Calculated properties

Ir3PtGa4 [P4/mmm, tetragonal] was studied in PET-OMat-S (machine-learned potential), where its modulus of rigidity (Hill average) equals 49.64 GPa, its isotropic Young's modulus in the Voigt–Reuss–Hill (VRH) scheme equals 137.3 GPa, its elastic stiffness constant C11 equals 314.6 GPa, its elastic stiffness constant C12 equals 105.2 GPa, its elastic stiffness constant C13 equals 173.1 GPa and its elastic stiffness constant C33 equals 234.3 GPa.

Within GGA-PBEsol, Ag2InGaO4 [P-3m1] is found to have a modulus of rigidity (Hill average) of 36.17 GPa, an isotropic Young's modulus in the Voigt–Reuss–Hill (VRH) scheme of 99.72 GPa, an elastic stiffness constant C11 of 189.8 GPa, an elastic stiffness constant C12 of 85.02 GPa and an elastic stiffness constant C13 of 89.85 GPa.

Within GGA-PBEsol, LiMgGaO3 [Imm2] is found to have a modulus of rigidity (Hill average) of 105.9 GPa, an isotropic Young's modulus in the Voigt–Reuss–Hill (VRH) scheme of 256.4 GPa, a ν_VRH of 0.210, a speed of sound (longitudinal, polycrystalline) of 7.886 km/s and a polycrystalline transverse sound velocity of 4.776 km/s.

Within PET-OMat-S (machine-learned potential), Ru2PtAl3 [P4/mmm, tetragonal] is found to have a modulus of rigidity (Hill average) of 93.04 GPa, an isotropic Young's modulus in the Voigt–Reuss–Hill (VRH) scheme of 240.2 GPa, an elastic stiffness constant C11 of 285.7 GPa, an elastic stiffness constant C12 of 161.5 GPa, an elastic stiffness constant C13 of 124.7 GPa and an elastic stiffness constant C33 of 332.2 GPa.